DFT results

freestanding (011)-oriented monoclinic HfO2 (P21/c) thin film with a thickness of 8 cation layers, surface loading of 3 H2O for every 37 Å² of each face by one-shot HSE06 on r²SCAN+rVV10 orbitals and geometries (remark: this method missed its lab check; sensitive to the arrangement of H; the k-mesh can miss a band edge) => ionisation energy (from the bulk band edge, mean of both faces) 6.63 eV